clean (111) surface of bixbyite Y₂O₃, reaction Y* + CH3OH(g) → Y(OCH3)* + H* (on O) at a top Y atom (originally bonded to 5 O), surface unit cell of 1.94 nm² | RPBE//r2SCAN+rVV10 (remark: not checked against measurements; a state may be metastable) | ligand-uptake reaction energy -0.02 eV